Crystal; Symmetry; Theory; Result
cubic GdRuGa3 intermetallic; Pm-3m; DFT-r2SCAN; "real part ε1 of the complex permittivity for 633 nm light 4.0; imaginary dielectric function ε2(633 nm) 21"
orthorhombic Pd3Zn intermetallic; Pmmn; DFT-r2SCAN; "interband part of Im ε(ω) at a photon energy of 0.5 eV 75; interband part of Im ε(ω) at a photon energy of 0.75 eV 50; interband part of Im ε(ω) at a photon energy of 1 eV 38; interband part of Im ε(ω) at a photon energy of 1.25 eV 33; interband part of Im ε(ω) at a photon energy of 1.5 eV 29; interband part of Im ε(ω) at a photon energy of 2 eV 20"
W3O7F; Cmmm; r2SCAN+U; formation enthalpy -2.19 eV/atom
Pb4As2S6ICl; Pmn21; r2SCAN+rVV10 shifted to the HSE06 gap; "refractive index for 589 nm light polarised parallel to the a-axis 3.00; index of refraction along b at a wavelength of 589 nm 3.12; RI at 589 nm (along c) 3.18"